cubic yttrium oxide (Ia-3), germanium–germanium defect pair (Ge(Y)–Ge(Y)), charge -1, spin 1/2, on the Y site with 6 O at a mean 2.28 Å and the Y site with 6 O at a mean 2.28 Å, about C1 symmetry, nucleus: O with 3 Y at 2.17 to 2.21 Å, 2.75 Å from the atom with the most spin | HSE06 hybrid DFT (remark: this charge is never the stable one) | local p-channel spin population (PAW-sphere projection) 0.022 electrons
HfO2 (Pca21), La on Hf's site, charge +1, spin 1, about C1 symmetry, nucleus: O with 1 O at 2.08 Å and 4 Hf at 2.20 to 2.30 Å, 6.36 Å from the atom with the most spin | HSE06 hybrid DFT (remark: a lower, rearranged state exists; the defect's images may have set the spin's place; the electron may be partly the host's own) | local p-channel spin population (PAW-sphere projection) 0.331 electrons
HfZrO4 (HZO) (Pc), scandium–lanthanum defect pair (Sc(Hf)–La(Zr)), polar orthorhombic phase, Hf and Zr in alternate (001) planes, charge -1, spin 1/2, about C1 symmetry, nucleus: O with 1 O at 2.09 Å, 1 Sc at 2.09 Å, 1 Zr at 2.09 Å and 1 La at 2.31 Å, with the most spin | HSE06 hybrid DFT (remark: this charge is never the stable one) | local p-channel spin population (PAW-sphere projection) 0.472 electrons
wurtzite AlN (P63mc), Ga on Al's site next to Ti on Al's site, charge 0, spin 1/2, about C1 symmetry, nucleus: N with 2 Al at 1.87 Å, 1 Ga at 1.93 Å and 1 Ti at 2.05 Å, 2.05 Å from the atom with the most spin | HSE06 hybrid DFT | local p-channel spin population (PAW-sphere projection) -0.001 electrons
alpha-alumina (R-3c), hafnium–hafnium defect pair (Hf(Al)–Hf(Al)), charge -1, spin 1/2, about Ci symmetry, nucleus: O with 3 Al at 1.83 to 2.11 Å and 1 Hf at 2.13 Å, 2.13 Å from the atom with the most spin, mean of 2 alike | HSE06 hybrid DFT | local p-channel spin population (PAW-sphere projection) 0.013 electrons
monoclinic zirconia (P21/c), lead-for-zirconium substitution, charge +1, spin 1/2, about C1 symmetry, nucleus: O with 3 Zr at 2.06 to 2.14 Å, 4.94 Å from the atom with the most spin | HSE06 hybrid DFT | local p-channel spin population (PAW-sphere projection) 0.019 electrons
HfSiO4 (hafnium silicate) (I41/amd), titanium–boron defect pair (Ti(Hf)–B(Si)), charge 0, spin 1/2, about Cs symmetry, nucleus: O with 1 Si at 1.62 Å, 1 Hf at 2.09 Å and 1 Ti at 2.26 Å, 2.67 Å from the atom with the most spin, mean of 2 alike | HSE06 hybrid DFT (remark: a lower, rearranged state exists) | local p-channel spin population (PAW-sphere projection) 0.013 electrons
MgO (Fm-3m), Na on Mg's site, charge 0, spin 1/2, about Cs symmetry, nucleus: O with 5 Mg at 2.13 to 2.17 Å and 1 Na at 2.23 Å, with the most spin | HSE06 hybrid DFT (remark: HSE06, which gave the structure, may spread the hole too far; its structure isn't quite that of the measured centre) | local p-channel spin population (PAW-sphere projection) 0.461 electrons
beta-silicon nitride, iridium interstitial, charge 0, spin 1/2, about C1 symmetry, nucleus: N with 3 Si at 1.75 Å, 2.76 Å from the atom with the most spin | HSE06 hybrid DFT | local p-channel spin population (PAW-sphere projection) 0.019 electrons
BN (boron nitride) (F-43m), cobalt-for-boron substitution, charge 0, spin 1, about Cs symmetry, nucleus: N with 3 B at 1.51 to 1.53 Å and 1 Co at 1.79 Å, 1.79 Å from the atom with the most spin | HSE06 hybrid DFT | local p-channel spin population (PAW-sphere projection) 0.064 electrons
monoclinic gallium oxide, calcium–aluminum defect pair (Ca(Ga)–Al(Ga)), charge 0, spin 1/2, on the Ga site with 6 O at a mean 2.00 Å and the Ga site with 6 O at a mean 2.00 Å, about C1 symmetry, nucleus: O with 1 Ga at 1.92 Å, 1 Al at 1.96 Å and 1 Ca at 2.32 Å, with the most spin | HSE06 hybrid DFT | local p-channel spin population (PAW-sphere projection) 0.667 electrons
A-lanthanum oxide, germanium–aluminum defect pair (Ge(La)–Al(La)), charge 0, spin 1/2, about C1 symmetry, nucleus: O with 5 La at 2.43 to 2.80 Å, 3.11 Å from the atom with the most spin, mean of 2 alike | HSE06 hybrid DFT (remark: this charge is never the stable one) | local p-channel spin population (PAW-sphere projection) 0.025 electrons